formula; space group; functional; result
HfO2: polar orthorhombic HfO2 with 1 La and 2 O added, and 1 Hf removed, in charge state −1, structure 03c1c4; -; PBEsol; energy from the start -0.31 eV
KPbLaF6; Imm2, no. 44; r2SCAN; "density 5.33 g/cm³; energy above competing phases 16 meV/atom"
surface of H3CO–Si(O)(O)–Si–CH3 dimers at a strain of +0.5%; -; PBE; "strain and crowding energy 0.78 eV per dimer; ionisation energy 3.69 eV"
TlAlF4; P4/mmm, no. 123; HSE06; calculated least direct gap 5.54 eV